Computed values

crystal, space group, case, theory, result
orthorhombic zirconium palladium silicide (ZrPdSi), Pnma, "Cu-for-Pd substitution (CuPd), 25% Cu", r2SCAN+rVV10, computed ε(lowest unoccupied) − ε(highest occupied) 0.000 eV
In6N2P3Sb, Pm, -, r2SCAN, a-axis length 5.674 Å; unit cell dimension b 3.993 Å; c-axis length 12.26 Å